Calculated properties

compound	space group	system	functional	remark	ΔHf [eV/atom]	observed
SeBr3	Cm	-	PET-OMAD-S+D3(BJ) (machine-learned potential)	-	-0.39	-
Zr3Ba4O10	I4/mmm	-	SevenNet-l3i5+D3(BJ) (machine-learned potential)	-	-3.25	-
Zn3Zr2Hf	I4/mmm	I4/mmm configuration, 56% heteroatomic pairs	GGA-PBEsol	-	-0.28	-
Sr4CaHg	P4/mmm	-	r²SCAN+D3(BJ)	-	-0.19	-
Ag2MgGeSe4	Ama2	-	GGA-PBEsol	doubtful: it relaxed to a cell whose proportions differ from the given one's by over 8%	-0.32	-
Y8C2BiAs3	Amm2	-	GGA-PBEsol	-	-0.84	-
Ga5N2P2As	C2	C2 order	GGA-PBEsol	doubtful: it relaxed to a cell whose proportions differ from the given one's by over 8%	-0.28	-
monoclinic silver antimony sulfide	C2/c	initial symmetry C2/c	LDA	-	-0.26	AgSbS2 (phase not stated): formation enthalpy = -103 kJ/mol (298 K, EMF)
AlV2	I4/mmm	-	rSCAN	doubtful: it includes the strain energy of another functional's geometry	-0.23	-
RuScHf	Pmmm	-	PET-OMat-S (machine-learned potential)	-	-0.43	-
SnW3	Pm-3n	-	GGA-PBEsol	-	0.32	-
Mo2WO8	P-3m1	-	LDA	doubtful: it includes the strain energy of another functional's geometry	-2.21	-